Ga₂Hf₂TaTi in P4̄m2, #115 by DFT-r2SCAN (remark: the magnetic order is undecided) => magnetic moment per atom 0.00 μB per atom
S₄Zn₂Zr in Pm, #6 by r²SCAN+rVV10 => magnetic moment per atom 0.00 μB per atom